First-principles data

According to DD-PBE0 on HSE06 geometries, Oᵢ in 4H-SiC (space group P6₃mc, hexagonal) (4H polytype, charge +1, spin 1/2, about Cs symmetry, nucleus: C with 1 O at 1.39 Å and 2 Si at 1.81 Å, with the most spin) has an isotropic ¹³C hyperfine coupling a of 66.1 MHz, an axial ¹³C hyperfine coupling b (A∥ = a + 2b) of 68.6 MHz and a net spin on the atom (in its Voronoi cell) of 0.683 electrons.